Calculated properties

According to r²SCAN, an extra Pb atom in organosilicate glass (SiCOH) with CH2 as a quarter of its bridges (charge +2, mean over cells' lowest sites) (remark: this method missed its lab check; the glass is a bond-switching model) has a minimum interatomic distance to Pb of 2.51 Å.